Computed values

- CuAsO4 (C2/m), Co on Cu's site: r²SCAN+rVV10 with HSE06 band edges (remark: further charges may be stable) emission bandwidth at 300 K for electron capture by a center of charge +1 0.29 eV
- γ-MnP₄, N at the P position, Wyck. 4a, frac. coords. 0.29 0.06 0.52: r²SCAN with HSE06 band edges emission linewidth at 300 K for hole capture by the -1 charge state 0.35 eV